DFT results

Mg<sub>2</sub>NaKP<sub>2</sub> [P4mm] | r2SCAN | average volume per atom: 23.2 Å³ per atom
HfPd2In [Fm-3m] | PBEsol | average volume per atom: 17.2 Å³ per atom
Zn<sub>2</sub>Rh<sub>3</sub>Mo [P4/mmm] | LDA | average volume per atom: 13.3 Å³ per atom
Hg8Se3Te5 [P3m1] | PBEsol | average volume per atom: 32.4 Å³ per atom